Computed values

| crystal | system | functional | remark | result |
|---|---|---|---|---|
| decomposition of adsorbed Si2H6 to adsorbed SiH3SiH2 and adsorbed H on silicon-terminated C54 TiSi2(111) with 15.4 preadsorbed fluorine atoms per square nanometer | 1.36 nm² surface supercell | rev-vdW-DF2 | this method missed its lab check on clean surfaces' barriers; the layer has a lower arrangement that the search missed; the surface itself rearranges; counts from the reactant's rearranged layer; the top may be too high, as its layer is in a higher form than the reactant's; may include a further rebuilding of the surface | energy of the transition state relative to the gas-phase reactant 1.27 eV |
| the reaction Rh(acac)(cod)* → Rh(cyclo[CH2CH2CHCHCH2CHCHCH])(acac)* + H* on Rh(111) precovered with 5.7 CO per nm² | 1.57 nm² cell, acac: acetylacetonate, cod: 1,5-cyclooctadiene | rev-vdW-DF2 | this method missed its lab check on clean surfaces' barriers; any barrier to entering the layer is left out | energy of the transition state relative to the gas-phase reactant -2.16 eV |
| splitting of surface-bound AlCl3 into surface-bound AlCl2 and Cl on the Al/Sc-terminated (111) face of Al3Sc already carrying 16.4 adsorbed aluminum atoms per square nanometer | 1.16 nm² surface supercell | r2SCAN+rVV10//rev-vdW-DF2 | the same calculation in rev-vdW-DF2 missed its lab check on clean surfaces' barriers; the surface itself rearranges; further bonds break past the saddle | energy of the transition state relative to the gas-phase reactant -1.19 eV; energy of the transition state less that on the clean surface, both relative to the gas 0.54 eV |
| loss of one O atom from adsorbed RuOF4 to the Ru(0001) surface, leaving RuF4* and O*, at a CH3 precoverage of 5.9 per nm² | 1.02 nm² surface supercell | optB88-vdW//rev-vdW-DF2 | the same calculation in rev-vdW-DF2 missed its lab check on clean surfaces' barriers; any barrier to entering the layer is left out | energy of the transition state relative to the gas-phase reactant -4.49 eV |
| reaction Ni(dmap)2* → Ni(CH3N(CH3)CHCH(CH3)O)(dmap)* + H* on Ni/Si-terminated NiSi(111) precovered with 2.6 N(CH3)2 per nm² | 1.54 nm² cell, dmap: 1-dimethylamino-2-propoxide | RPBE//rev-vdW-DF2 | the layer rearranges into a higher form than its reference, and a lower one may exist; any barrier to entering the layer is left out | energy of the transition state relative to the gas-phase reactant 2.93 eV |
| the reaction H2O2* → OOH* + H* on Mo(110) precovered with 1.7 C6H6 per nm² | 1.75 nm² cell | RPBE//rev-vdW-DF2 | only an estimate, as no saddle converged; a reactant or product has no intact minimum | energy of the transition state relative to the gas-phase reactant 0.14 eV |
| reaction Ir(hfac)(CO)2* → Ir(CO)2* + hfac* on Ir(111) precovered with 5.6 NH per nm² | 1.61 nm² cell, hfac: hexafluoroacetylacetonate | RPBE//rev-vdW-DF2 | the layer has a lower arrangement that the search missed; the barrier may be too high, as the path starts above the reactants' lowest state; counts from the reactant's rearranged layer; the top may be too high, as its layer is in a higher form than the reactant's; the search may have missed a lower arrangement of the layer | energy of the transition state relative to the gas-phase reactant 2.03 eV |
| dissociation Si2H6* → SiH3SiH2* + H* on the mixed Ru/Si-terminated RuSi(110) surface (CsCl structure) precovered with 3.1 PF3 per nm² | 0.97 nm² surface supercell | optB88-vdW//rev-vdW-DF2 | the same calculation in rev-vdW-DF2 missed its lab check on clean surfaces' barriers | energy of the transition state relative to the gas-phase reactant -1.17 eV; energy of the transition state less that on the clean surface, both relative to the gas 0.84 eV |
| reaction Al(CH3CH(CH2)CH3)3* → Al(CH3CH(CH2)CH3)2* + CH3CH(CH2)CH3* on Al-terminated θ-CuAl2(001) precovered with 7.1 Cl per nm² | 1.83 nm² surface supercell | r2SCAN+rVV10//rev-vdW-DF2 | the same calculation in rev-vdW-DF2 missed its lab check on clean surfaces' barriers; the surface itself rearranges; the layer rearranges into a higher form than its reference, and a lower one may exist; any barrier to entering the layer is left out | energy of the transition state relative to the gas-phase reactant 0.16 eV |
| reaction Si2Cl6* → 2 SiCl3* on Co/Si-terminated CoSi(100) precovered with 0.6 iPr-dad per nm² | 1.56 nm² cell, iPr-dad: 1,4-diisopropyl-1,4-diazabutadiene | r2SCAN+rVV10//rev-vdW-DF2 | the same calculation in rev-vdW-DF2 missed its lab check on clean surfaces' barriers; the saddle is mainly another motion than the bond's breaking; the slab's lower magnetic state isn't used; further bonds break past the saddle | energy of the transition state relative to the gas-phase reactant -1.33 eV |
| SiClF3* → SiClF2* + F* on the Si-terminated Mo5Si3(110) surface | - | RPBE//rev-vdW-DF2 | DFT didn't follow the whole path | energy of the transition state relative to the gas-phase reactant 1.20 eV |
| reaction TiCpCl3* → Ti(cyclo[CCHCHCHCH])Cl3* + H* on Al-terminated γ-TiAl(110) precovered with 7.3 CH3 per nm² | 1.37 nm² surface supercell | rev-vdW-DF2 | this method missed its lab check on clean surfaces' barriers; the barrier may be too high, as the path starts above the reactants' lowest state; the surface itself rearranges; counts from the reactant's rearranged layer; the top may be too high, as its layer is in a higher form than the reactant's; a lower path, on which other bonds change too, may exist | energy of the transition state relative to the gas-phase reactant 1.70 eV; energy of the transition state less that on the clean surface, both relative to the gas 1.58 eV |
| Al(CH3)2Cl* → Al(CH3)2* + Cl* on the Al-terminated RuAl(100) surface with 6.5 CH3/nm² preadsorbed | 1.07 nm² surface supercell | optB88-vdW//rev-vdW-DF2 | the same calculation in rev-vdW-DF2 missed its lab check on clean surfaces' barriers; the saddle has no imaginary mode on a rigid slab; the layer rearranges into a higher form than its reference, and a lower one may exist | energy of the transition state relative to the gas-phase reactant 0.59 eV |
| elementary step Si2Cl6* → SiCl2SiCl3* + Cl* on the Cl-precovered (7.8 per nm²) Si-terminated NiSi2(111) surface | 1.15 nm² surface supercell | RPBE//rev-vdW-DF2 | the surface itself rearranges; the layer rearranges into a higher form than its reference, and a lower one may exist; the saddle is mainly another motion than the bond's breaking | energy of the transition state relative to the gas-phase reactant 4.72 eV; energy of the transition state less that on the clean surface, both relative to the gas 3.25 eV |
| Si2Cl6(ad) → 2 SiCl3(ad) on Si-terminated TaSi2(10-12), precovered with 15.7 F per nm² | 1.53 nm² surface supercell | rev-vdW-DF2 | this method missed its lab check on clean surfaces' barriers; the layer has a lower arrangement that the search missed; the barrier may be far too high, as the path may not begin at the reactant's lowest pose; the surface itself rearranges; counts from the reactant's rearranged layer; the top may be too high, as its layer is in a higher form than the reactant's; the search may have missed a lower arrangement of the layer; may include a further rebuilding of the surface; further bonds break past the saddle | energy of the transition state relative to the gas-phase reactant 3.78 eV; energy of the transition state less that on the clean surface, both relative to the gas 3.69 eV |
| Ti(CH3)Cl3* → TiCl3* + CH3* on C-precovered, Al-terminated Al3Ti(110) (10.7 C/nm²) | 1.4 nm² surface supercell | rev-vdW-DF2 | this method missed its lab check on clean surfaces' barriers; the layer has a lower arrangement that the search missed; the surface itself rearranges; counts from the reactant's rearranged layer; the top may be too high, as its layer is in a higher form than the reactant's; may include a further rebuilding of the surface; any barrier to entering the layer is left out | energy of the transition state relative to the gas-phase reactant -3.35 eV |
| elementary step MoF6* → MoF5* + F* on tetragonal MoSi2(112) (Si termination) with N(CH3)2 pre-adsorbed at 3.2 per nm² | 1.24 nm² surface supercell | RPBE//rev-vdW-DF2 | any barrier to entering the layer is left out; the saddle is mainly another motion than the bond's breaking | energy of the transition state relative to the gas-phase reactant -0.66 eV |
| reaction Co(tmeda)Cl2* → Co(CH3N(CH3)CH2CHN(CH3)CH3)Cl2* + H* on Si-terminated CoSi2(111) precovered with 8.1 Cl per nm² | 1.49 nm² cell, tmeda: tetramethylethylenediamine | r2SCAN+rVV10//rev-vdW-DF2 | the same calculation in rev-vdW-DF2 missed its lab check on clean surfaces' barriers; the barrier may be far too high, as the path may not begin at the reactant's lowest pose; the surface itself rearranges | energy of the transition state relative to the gas-phase reactant 1.54 eV |
| splitting of surface-bound AlH(CH3)2 into surface-bound Al(CH3)2 and H on the Al/Co-terminated (110) face of CoAl already carrying 14.3 adsorbed aluminum atoms per square nanometer | 0.91 nm² surface supercell | r2SCAN+rVV10//rev-vdW-DF2 | the same calculation in rev-vdW-DF2 missed its lab check on clean surfaces' barriers; the slab's lower magnetic state isn't used | energy of the transition state relative to the gas-phase reactant -1.69 eV; energy of the transition state less that on the clean surface, both relative to the gas 1.13 eV |
| reaction Ni(dmap)2* → Ni(dmap)* + dmap* on Al/Ni-terminated NiAl(110) precovered with 1.8 dmap per nm² | 1.64 nm² cell, dmap: 1-dimethylamino-2-propoxide | r2SCAN+rVV10//rev-vdW-DF2 | the same calculation in rev-vdW-DF2 missed its lab check on clean surfaces' barriers; the layer rearranges into a higher form than its reference, and a lower one may exist; the search may have missed a lower arrangement of the layer; any barrier to entering the layer is left out; DFT didn't follow the whole path | energy of the transition state relative to the gas-phase reactant -0.28 eV |